{"compound": "Ge2Sn2SeTe3", "space_group": "P4/mmm", "method": "PW91", "remark": "doubtful: it includes the strain energy of another functional's geometry", "E_form [eV per atom]": -0.2}
{"compound": "CoNbMo2O10", "space_group": "P4mm", "method": "optB88-vdW", "remark": "doubtful: the gap is so narrow that the bands may be inverted", "me* [m0]": 1.30}
{"compound": "cubic CsPbBr3", "space_group": "Pm-3m", "system": "+1% uniaxial strain along [110]", "method": "CHGNet 0.3.0 (machine-learned potential)", "lowest zone-centre optic mode frequency (negative when imaginary) [cm-1]": -27.14}
{"compound": "GeBiSbTe4", "system": "ultrathin sheet", "method": "WC", "remark": "doubtful", "E_vac − E_CBM [eV]": 4.2}
{"compound": "monoclinic Sr2RuSnO6", "space_group": "C2/m", "method": "PBE", "cell parameter a [Å]": 9.837, "b [Å]": 5.674, "lattice constant c [Å]": 5.758, "ρ [g cm⁻³]": 6.218, "mean NN distance [Å]": 2.118, "conventional unit cell angle β [deg]": 125.3}
{"compound": "orthorhombic ordered AgCl0.5Br0.5", "space_group": "Imma", "method": "PBE", "longest Ag bond length in the first coordination shell [Å]": 2.903}
{"compound": "cubic SrMoO3", "space_group": "Pm-3m", "system": "at 2 GPa", "method": "LDA", "volume [Å3/atom]": 12}
{"compound": "monoclinic PdRuCo8", "space_group": "P2/m", "system": "(010) biaxial strain, ε = -2%", "method": "MACE-MPA-0 (machine-learned potential)", "volume [Å3/atom]": 12}
{"compound": "rhombohedral In6GaSb7", "space_group": "R3m", "system": "(0001) biaxial strain, ε = +1.6%", "method": "revPBE", "remark": "doubtful", "D(E) averaged from about 0.4 eV below to about 0.4 eV above EF [states/eV per atom]": 0.049}
{"compound": "SrZrTe6", "system": "ultrathin sheet", "method": "PBEsol", "remark": "doubtful", "work function [eV]": 4.4}
{"compound": "ordered HfSe1.5S0.5", "system": "ultrathin sheet", "method": "revTPSS", "orientationally averaged effective hole mass (harmonic average) [m0]": 0.184}
{"compound": "B3N2P", "space_group": "Imm2", "system": "-1.6% uniaxial strain along [100]", "method": "GFN1-xTB (tight binding)", "elastic strain energy [meV per atom]": 3.502, "tension-positive uniaxial stress [GPa]": -9.129}